Calculated properties

At the HSE level, Ga on Ge's site next to a vacancy of Ge in diamond-cubic Ge in Fd-3m (at the measured lattice, charge 0, spin 1/2, about Cs symmetry, nucleus: Ge with 3 Ge at 2.47 to 2.48 Å, with the most spin) (remark: sensitive to the k-mesh; rough, as it's sensitive to the k-mesh; the isotropic part lacks core polarization) shows a ⁷³Ge A-tensor principal component with the smallest absolute value of -178 MHz, a ⁷³Ge A-tensor principal component (second largest in magnitude) of -178 MHz and a largest-magnitude principal value of the ⁷³Ge hyperfine tensor of -230 MHz.